First-principles data

According to PBE, anti-Th3P4-type La$_4$Sb$_3$ has a magnetic moment of 0.00 μ_B/atom.
According to PBEsol, K$_4$PbO$_3$ (P2$_1$, monoclinic) has a magnetic moment of 0.00 μ_B/atom.
According to r²SCAN+rVV10, vanadium(III) oxyfluoride (P2$_1$3, cubic) has a magnetic moment of 0.67 μ_B/atom.
At the r²SCAN level, LiMn$_2$NI$_2$ (I4mm, tetragonal) shows a magnetic moment of 0.00 μ_B/atom.
According to PBEsol, TiNbRu$_2$As$_2$ (P$\bar{4}$m2, tetragonal) has a magnetic moment of 0.00 μ_B/atom.
According to r²SCAN, KNi$_5$AlAs$_2$ (P4/mmm, tetragonal) has a magnetic moment of 0.00 μ_B/atom.
According to r²SCAN, Sc2Co3Al (R32) has a magnetic moment of 0.56 μ_B/atom.
At the r²SCAN level, calcium fluosilicate (Cmc2$_1$, orthorhombic) shows a magnetic moment of 0.00 μ_B/atom.
At the HSE06 level, KTaB$_2$O$_6$ (Cc, monoclinic) shows a magnetic moment of 0.00 μ_B/atom.
According to r²SCAN+U, Y$_2$CuFeO$_6$ (P2$_1$/c, monoclinic) has a magnetic moment of 0.30 μ_B/atom.
At the r²SCAN+rVV10 level, CaSnO$_2$(OH)$_2$ (P2$_1$/c, monoclinic) shows a magnetic moment of 0.00 μ_B/atom.
At the r²SCAN+rVV10 level, the cesium platinum chloride Cs₄PtCl₂ (I4/mmm) shows a magnetic moment of 0.00 μ_B/atom.
At the PBE level, antifluorite K2ReCl6 (Fm-3m) shows a magnetic moment of 0.00 μ_B/atom.
At the r²SCAN level, BaRhSb (P2$_1$3, cubic) shows a magnetic moment of 0.00 μ_B/atom.
At the r²SCAN level, Pt$_2$SnSi (P2$_1$/c, monoclinic) shows a magnetic moment of 0.00 μ_B/atom.
According to r²SCAN+U, iron dioxide (Fddd, orthorhombic) has a magnetic moment of 0.00 μ_B/atom.
At the PBE level, 10H-SiC (P3m1) shows a magnetic moment of 0.00 μ_B/atom.
According to PBE, Nb$_2$Co$_4$GaSn (R$\bar{3}$m, rhombohedral) has a magnetic moment of 0.55 μ_B/atom.
According to r²SCAN+rVV10, TlC4O2F2 (P-1) has a magnetic moment of 0.00 μ_B/atom.
According to r²SCAN+rVV10, In2Te3 (R3m) has a magnetic moment of 0.00 μ_B/atom.
At the r²SCAN+rVV10 level, Cs$_2$HgGe$_4$ (Pmmn, orthorhombic) shows a magnetic moment of 0.00 μ_B/atom.
According to r²SCAN, Tl2Au4S3 (Pmmn) has a magnetic moment of 0.00 μ_B/atom.
According to r²SCAN0, TlB$_2$F$_7$ (Pa$\bar{3}$, cubic) has a magnetic moment of 0.00 μ_B/atom.
According to r²SCAN, the tantalum rhenium sulfide Ta₃ReS₆ (P6₃22) has a magnetic moment of 0.00 μ_B/atom.